Computed values

crystal; space group; system; method; remark; result
Ba5Ga2Bi5; C2/m, no. 12; -; DFT-LDA; -; calculated band gap Eg 0.0 eV
hexagonal Ta2N; P-31m, no. 162; point defect Cl_N (site 2 of 2), substituted fraction x = 1/9; DFT (PBEsol); -; DOS within ~0.4 eV of EF 0.463 states/eV per atom
MgMnPd6(100) surface; I4mm, no. 107; 9.7-Å-thick slab; AM05; doubtful: it includes the strain energy of another functional's geometry; E_surf 1.8 J/m2
CuHgF5; P-1; neutral Hg-on-Cu antisite, 28-atom cell, from the pure elements; r2SCAN meta-GGA; doubtful: it includes the strain energy of another functional's geometry; energy of formation 2.2 eV
Co2Pt3(110) surface; I4/mmm, no. 139; 5.7-Å-thick slab; HSE06 hybrid DFT; doubtful: it includes the strain energy of another functional's geometry; E_surf 2.0 J/m2
Rh3Ga2Al2; R-3m, no. 166; -; HSE06 hybrid DFT; -; DOS within ~0.2 eV of EF 0.400 states/eV per atom
A15 Nb3Ir; -; point defect Cr_Nb, substituted fraction x = 1/24; mBEEF; doubtful; net spin magnetic moment per cell 1.413 Bohr magnetons
CoRhF6; R-3; (11-20) surface, 12.4 Å film; HISS; -; net spin moment 0.5 Bohr magnetons per atom
ZrAuIn(11-20) surface; P6_3mc, no. 186; 9.1-Å-thick slab; r2SCAN+SOC; -; DOS within ~0.2 eV of EF 0.813 states/eV per atom
In6Ga2Bi(010) surface; C2/m, no. 12; 4.7-Å-thick slab; HSE06 hybrid DFT; -; work function 3.8 eV
YLuO3(10-11) surface; R-3, no. 148; 9.3-Å-thick slab; HSE06 hybrid DFT; -; electron affinity χ 1.5 eV
Y5PtS4; I4/mmm, no. 139; neutral point defect Pt_Y (next to 6 S), supercell of 30 atoms; DFT (PBEsol); -; "mean outward relaxation of the nearest neighbours around the defect 0.018 angstrom; maximum host-atom displacement 0.260 angstrom"
full-Heusler TiRu2Si(110) surface; -; 10.5-Å-thick slab; PET-MAD-S 1.6 (machine-learned potential); -; E_surf 2.7 J/m2
YScRhNi; F-43m; Zr substituting for Sc, 1 in 8; r2SCAN meta-GGA; -; substitutional energy 0.3 eV
Ti3Nb2Al2C3; R-3m, no. 166; neutral point defect V_Ti (6-fold site), pure-element reservoirs, 40-atom supercell; r2SCAN meta-GGA; -; energy of formation 6.7 eV
CaZn2Si2; I4/mmm, no. 139; -; r2SCAN meta-GGA; -; atomic volume 18 A^3/atom
Bi2S2Se; Immm; (100) surface, 12.2 Å film; rev-vdW-DF2; -; electron affinity χ 4.1 eV
In2B2As3Sb(010) surface; Cm, no. 8; 5.6-Å-thick slab; DFT (PBEsol); -; E_surf 0.5 J/m2
Cu9Zn2Ge; P4/mmm, no. 123; -; r2SCAN meta-GGA; doubtful: the cell may not be fully relaxed; "lattice parameter along the a axis 3.707 angstrom; c-axis lattice parameter 10.53 angstrom"
Li2TlBiCl6; R-3, no. 148; point defect Zn_Li, substituted fraction x = 1/6; DFT (PBEsol); -; "c-axis lattice parameter 22.44 angstrom; mean dopant-site bond length (CN = 6) 2.482 angstrom; ΔV_atom/V_atom 2.320 %"
HfZr4NbN6; P3m1; S substituting for N (site 5 of 6), 1 in 18; r2SCAN meta-GGA; -; "lattice parameter along the a axis 3.245 angstrom; c-axis lattice parameter 15.92 angstrom; mean dopant-site bond length (CN = 6) 2.518 angstrom; ΔV_atom/V_atom 2.965 %"
Ag2PbBr4(110) surface; C2/m, no. 12; 8.5-Å-thick slab; SG4; -; electron affinity χ 3.4 eV
In4Sn2GaBi; P-4m2; -; r2SCAN meta-GGA; -; atomic volume 27 A^3/atom
NbMo6(10-11) surface; R-3m, no. 166; 7.6-Å-thick slab; DFT (PBEsol); -; work function 4.1 eV